[WC] In2AlSb3 [I-4m2], (100) surface, 6.8 Å film (remark: doubtful: it includes the strain energy of another functional's geometry): surface energy per unit area = 0.55 J/m^2
[HSE06@PBE] GaSe (gallium selenide), two-dimensional crystal: IP = 6.33 eV
[PET-OMat-S (machine-learned potential)] AuSb2 [Pa-3], Bi substituting for Sb, 1 in 16: substitution energy = 0.04 eV
[PET-OMat-S (machine-learned potential)] iridium palladium nickel germanide (IrPd2NiGe2) [P4/nmm, tetragonal]: lowest Γ-point phonon frequency excluding acoustic modes (imaginary reported as negative) = 25.30 cm-1